Task: estimate the r2SCAN result for Ga3Pd4NiSr2 (P-4m2).
Answer: electrons per atom (filled shells, Ga 4p) 2.3 and band centre from the Fermi level (filled shells, Ga 4p) -2.80 eV

Task: estimate the r2SCAN result for GaRhCoSc (F-43m).
Answer: mean Bader charge (Sc) 1.52 e, mean Bader charge (Co) -0.43 e, mean Bader charge (Rh) -1.20 e and mean Bader charge (Ga) 0.11 e

Task: estimate the r2SCAN result for Y3ScAg4 (P4/mmm).
Answer: absorption of a small sphere in water (400 to 700 nm) 32 μm²/μm³ and absorption of a small sphere in water (700 to 1350 nm) 7.9 μm²/μm³

Q: What does r2SCAN give for Ru3Sr2B5 (C2)?
A: The plasma frequency is 2.60 eV, the rms Fermi velocity is 3.78 ×10⁵ m/s, the resistivity times mean free path is 28.6 ×10⁻¹⁶ Ω m², the lowest plasma frequency is 1.83 eV, the highest plasma frequency is 3.14 eV and the resistivity times mean free path along best axis is 19.6 ×10⁻¹⁶ Ω m².

Q: What does r2SCAN+rVV10 give for PtCs4H6 (Im-3m)?
A: The colour CIELAB (L*) is 25, the colour CIELAB (a*) is 42, the colour CIELAB (b*) is 3 and the colour CIELAB (C*) is 42.

Task: estimate the r2SCAN result for RhCo3Zr4 (R-3m).
Answer: reflectance (450 nm) 46 %, reflectance (550 nm) 45 %, reflectance (633 nm) 49 % and reflectance (650 nm) 49 %

Task: estimate the r2SCAN+rVV10 shifted to the HSE06 gap result for C12H10N10Zn (P-1).
Answer: refractive index at 589 nm (at 23° from a) 1.60, refractive index at 589 nm (at 32° from c) 1.95 and refractive index at 589 nm (at 19° from b) 2.03

Task: estimate the HSE06 result for SnPd3Te (Pmc2_1).
Answer: calculated band gap with spin-orbit coupling 0.00 eV

Q: What does r2SCAN shifted to the HSE06 gap give for BiDyBa2O6 (Fm-3m) (remark: 4f levels left out)?
A: The refractive index at long wavelengths is 2.02, the electronic permittivity is 4.07, the refractive index at 589 nm is 2.07, the Abbe number is 27, the onset of direct absorption at 1 per μm is 4.28 eV and the calculated onset above band gap is 0.51 eV.

Q: What does r2SCAN give for IrNiCaP2 (I-4m2)?
A: The absorption of a small sphere in water (400 to 700 nm) is 17 μm²/μm³ and the absorption of a small sphere in water (700 to 1350 nm) is 7.1 μm²/μm³.

Task: estimate the r2SCAN result for Ru2LaSbN (Cmcm).
Answer: energy of formation -0.65 eV/atom

Q: What does r2SCAN give for AgGeSbO5 (C2/c)?
A: The electron mass (along b) is 0.29 m_e, the electron mass (at 6° from [101]) is 0.32 m_e and the electron mass (at 10° from [10−1]) is 0.35 m_e.